First-principles data

At the r2SCAN+U level, MgTiWP₃O₁₂ (#9) shows a P–O nearest-neighbor distance of 1.50 Å, a Ti–O nearest-neighbor distance of 1.96 Å, a W–O nearest-neighbor distance of 1.96 Å and a Mg–O nearest-neighbor distance of 2.12 Å.